{"compound": "α-MnS", "space_group": "Fm-3m", "method": "r2SCAN+rVV10 fit to orders, mean field", "mean-field Néel temperature by the fit to orders [K]": 320}
{"compound": "Sr₂CoCrO₅", "space_group": "Ima2, no. 46", "method": "r2SCAN+U", "formation energy [eV/atom]": -2.38}
{"compound": "K₂NiO₂", "space_group": "I4/mmm, no. 139", "method": "DFT (PBE)", "formation energy [eV/atom]": -1.17}
{"compound": "Lu5Ir3", "space_group": "P63/mcm", "method": "DFT (PBE)", "shear modulus [GPa]": 35.2, "Young's modulus [GPa]": 94}
{"compound": "ScBC₂", "space_group": "Amm2, no. 38", "method": "DFT (r2SCAN)", "density [g/cm³]": 3.67, "energy above competing phases [meV/atom]": 525, "cohesive energy [eV/atom]": 6.37, "states at Fermi level [per eV per atom]": 0.26}
{"compound": "VMoCr₂Ge", "space_group": "Amm2, no. 38", "method": "DFT (r2SCAN)", "formation energy [eV/atom]": -0.08}
{"compound": "Na₅Au(CO₃)₃", "space_group": "P1̄, no. 2", "method": "DFT (r2SCAN)", "calculated least direct gap [eV]": 1.67}
{"compound": "BaPdHg2", "space_group": "Cmcm", "method": "DFT (r2SCAN)", "formation energy [eV/atom]": -0.58}
{"compound": "MgFe₃C", "space_group": "R3̄m, no. 166", "method": "DFT (r2SCAN)", "largest atomic moment [μB]": 2.40, "magnetisation [T]": 0.00, "size of the spin polarisation at Fermi level [%]": 0.0, "lead of parallel spins over the best other order [meV per magnetic atom]": -72}
{"compound": "PbSn₃O₄", "space_group": "P4/nmm, no. 129", "method": "DFT (r2SCAN)", "magnetic moment [μB/atom]": 0.00}
{"compound": "Mn₂TlAsTe", "space_group": "P4/mmm, no. 123", "method": "r2SCAN+rVV10", "largest atomic moment [μB]": 3.99, "magnetisation [T]": 0.00, "lead of parallel spins over the best other order [meV per magnetic atom]": -343.4}
{"compound": "AgAl3Te5", "space_group": "C2221", "method": "hybrid DFT (HSE06)", "calculated least direct gap [eV]": 1.51}